PBEsol run on GaAl4 in C2/m, (001) slab, 18.2 Å thick finished: mean distance to the nearest neighbour = 2.790 Å, distance between the film's outermost nuclei = 16.78 Å, shortest distance between two atoms = 2.742 Å
LDA run on Ni3Sn2Sb2 in C2/m, (001) surface, 15.1 Å film finished: mean distance to the nearest neighbour = 2.508 Å, distance between the film's outermost nuclei = 13.26 Å, shortest distance between two atoms = 2.394 Å
PBEsol run on L11 NiCu in R-3m, (11-20) surface, 4.9 Å film finished: mean distance to the nearest neighbour = 2.393 Å, distance between the film's outermost nuclei = 3.647 Å, shortest distance between two atoms = 2.369 Å
PBEsol run on Hf5C2N3 in I4/mmm, (110) slab, 4.5 Å thick finished: mean distance to the nearest neighbour = 2.199 Å, distance between the film's outermost nuclei = 2.409 Å, shortest distance between two atoms = 2.159 Å
PBE run on tetragonal hafnium(IV) oxide, (100) slab, 14.4 Å thick finished: mean distance to the nearest neighbour = 2.044 Å, distance between the film's outermost nuclei = 13.16 Å, shortest distance between two atoms = 2.014 Å
r2SCAN run on Th2Ga in I4/mcm, (100) slab, 11.2 Å thick finished: mean distance to the nearest neighbour = 3.063 Å, distance between the film's outermost nuclei = 9.386 Å, shortest distance between two atoms = 2.926 Å
PBE run on YIn2N3 in Immm, (001) slab, 10.0 Å thick finished: mean distance to the nearest neighbour = 2.276 Å, distance between the film's outermost nuclei = 8.251 Å, shortest distance between two atoms = 2.249 Å
PBEsol run on potassium hexachloromolybdate(IV) in Fm-3m, (111) slab, 5.6 Å thick finished: mean distance to the nearest neighbour = 2.554 Å, distance between the film's outermost nuclei = 2.740 Å, shortest distance between two atoms = 2.369 Å
r2SCAN run on rutile (titanium(IV) oxide), (100) slab, 6.9 Å thick finished: mean distance to the nearest neighbour = 1.875 Å, distance between the film's outermost nuclei = 6.460 Å, shortest distance between two atoms = 1.848 Å
PBEsol run on Ni2TlS2 in I4/mmm, (101) slab, 7.1 Å thick finished: mean distance to the nearest neighbour = 2.292 Å, distance between the film's outermost nuclei = 6.205 Å, shortest distance between two atoms = 2.084 Å
PBE run on CuAu-type NiPt, (110) slab, 15.4 Å thick finished: mean distance to the nearest neighbour = 2.617 Å, distance between the film's outermost nuclei = 13.40 Å, shortest distance between two atoms = 2.576 Å
PBE run on MgZnO2 in Cmmm, (010) surface, 3.9 Å film finished: mean distance to the nearest neighbour = 1.929 Å, distance between the film's outermost nuclei = 2.784 Å, shortest distance between two atoms = 1.922 Å
PBE run on RuSeTe in Pmn2_1, (100) slab, 5.9 Å thick finished: mean distance to the nearest neighbour = 2.462 Å, distance between the film's outermost nuclei = 4.109 Å, shortest distance between two atoms = 2.353 Å
PBE run on caesium hexafluorogermanate in Fm-3m, (110) slab, 9.7 Å thick finished: mean distance to the nearest neighbour = 2.132 Å, distance between the film's outermost nuclei = 8.883 Å, shortest distance between two atoms = 1.823 Å
PBE run on TiNb2CN2 in I4mm, (110) slab, 6.6 Å thick finished: mean distance to the nearest neighbour = 2.106 Å, distance between the film's outermost nuclei = 4.709 Å, shortest distance between two atoms = 2.017 Å
PBEsol run on WMo2Si6 in C222, (001) slab, 6.6 Å thick finished: mean distance to the nearest neighbour = 2.518 Å, distance between the film's outermost nuclei = 4.463 Å, shortest distance between two atoms = 2.439 Å